Simulation summary

r2SCAN+rVV10//rev-vdW-DF2 gives the reaction CCCC* → CCC* + C* on Ir(211) (remark: not checked against measurements) a reaction energy (each species adsorbed separately) of -0.26 eV.
r2SCAN+rVV10//rev-vdW-DF2 gives *SiF3I → *SiF3 + *I on t-WSi2(112) (tetragonal phase, Si-terminated) (remark: not checked against measurements) a reaction energy (each species adsorbed separately) of -1.60 eV.
RPBE//r2SCAN+rVV10 gives the etch step XeF2(g) → F (on 3 Ti) + XeF (near the surface, with no covalent bond to it) (XeF2 breaking its Xe-F bond) on bare TiN(111), ending in Ti (0.93 nm² cell) (remark: not checked against measurements; its electronic state is in doubt; r2SCAN+rVV10's magnetism here may be an artefact) a reaction energy (from the separated reactants to the product) of -4.40 eV.
HSE06-D3(BJ)//r2SCAN+rVV10 with a ωB97M-V cluster correction predicts that the etch step (*O)3SiF + HF(g) + HF(g) → (*O)2SiF2 + *OH + HF(g) (HF breaking the Si-O back bond, with a second HF as the proton's relay) on a-SiO2 slab carrying 1.4 free OH per nm² of surface (at the Si that starts bonded to F at 1.58, O at 1.62, O at 1.64 and O at 1.66 Å, whose 1.66 Å bond breaks, 1.45 nm² cell) (remark: not checked against measurements; one patch of a glass that a learned potential made; one site of one small amorphous model; the surface is metastable, as it has a lower form) has a reaction energy (from the separated reactants to the separated products) of -1.88 eV, a reaction energy (from the separated reactants to the adsorbed products, before desorption) of -2.16 eV and a desorption energy of the gaseous product of 0.28 eV.
RPBE//rev-vdW-DF2 predicts that the dissociation of adsorbed AlHCl2 into adsorbed AlHCl and Cl on Mo(110) (remark: this method puts whole depositions too far uphill) has a reaction energy (each species adsorbed separately) of -0.79 eV.
rev-vdW-DF2//r2SCAN+rVV10 gives the reaction OH* + AcOH → OAc* + H2O (AcOH = acetic acid) on a-HfO2 with an OH site density of 6.7 sites/nm² (1.19 nm² cell) (remark: not checked against measurements; one patch of a glass that a learned potential made) a reaction energy (from the separated reactants to the adsorbed products) of -0.96 eV, a reaction energy (from the separated reactants to the separated products) of -0.55 eV and a desorption energy of the gaseous product of 0.41 eV.
optB88-vdW//rev-vdW-DF2 gives the reaction Al(C2H5)* + H* → Al* + C2H6* on Al-terminated γ-TiAl(110) (remark: this method puts whole depositions too far uphill) a reaction energy (each species adsorbed separately) of 0.87 eV.
RPBE//rev-vdW-DF2 predicts that the dissociation of adsorbed BF3 into adsorbed BF2 and F on Ru(0001) (remark: not checked against measurements) has a reaction energy (each species adsorbed separately) of 0.88 eV.
optB88-vdW//rev-vdW-DF2 predicts that the reaction CH2CHCHCH2O* → CH2CHCHCHO* + H* on Rh(111) (remark: not checked against measurements) has a reaction energy (each species adsorbed separately) of -0.49 eV.
rev-vdW-DF2 gives surface decomposition of AlH2I* to AlHI* + H* on the Al termination of θ-CuAl2(001) (remark: this method puts whole depositions too far uphill) a reaction energy (each species adsorbed separately) of 0.17 eV.
r2SCAN+rVV10//rev-vdW-DF2 gives the dissociation of adsorbed SiH2 into adsorbed SiH and H on Cu(111) (remark: not checked against measurements) a reaction energy (each species adsorbed separately) of -0.07 eV.
optB88-vdW//rev-vdW-DF2 gives HF(a) + O(a) → OH(a) + F(a) on W(110) (remark: not checked against measurements) a reaction energy (each species adsorbed separately) of -0.37 eV.
rev-vdW-DF2 on r2SCAN+rVV10 geometries predicts that the reaction Si-O + H2 → Si-H + H-O of one molecule with one Si-O bond in organosilicate glass (SiCOH) with one methyl group to three Si (modelled as Si30C10O55H30) (lowest found in a search over such bonds) (remark: the same calculation in r2SCAN+rVV10 missed its lab check on reaction energies; the glass is a bond-switching model) has a reaction energy (from the free gas and the empty glass, negative if favourable) of 0.64 eV.
ωB97M-V//r2SCAN+rVV10 gives the reaction OH* + Hacac → acac* + H2O (Hacac = acetylacetone (enol)) on OH/NH-covered β-Si3N4(0001), with 6.0 OH nm⁻² and 6.0 NH nm⁻² (1.50 nm² cell) (remark: not checked against measurements; the slab has a lower form) a reaction energy (from the separated reactants to the adsorbed products) of -0.46 eV, a reaction energy (from the separated reactants to the separated products) of -0.01 eV and a desorption energy of the gaseous product of 0.45 eV.
rev-vdW-DF2 gives the reaction CH2CCHCCH2* → CH2CCHCCH* + H* on Ni/Si-terminated NiSi(111) (remark: not checked against measurements) a reaction energy (each species adsorbed separately) of -0.17 eV.
optB88-vdW//rev-vdW-DF2 gives the reaction PH2* → PH* + H* on Al/Ir-terminated IrAl(110) (remark: not checked against measurements) a reaction energy (each species adsorbed separately) of -0.09 eV.
r2SCAN+rVV10//rev-vdW-DF2 gives AlH(CH3)* → AlH* + CH3* on Al/Co-terminated CoAl(110) (remark: this method puts whole depositions too far uphill; the slab's lower magnetic state isn't used) a reaction energy (each species adsorbed separately) of 0.67 eV.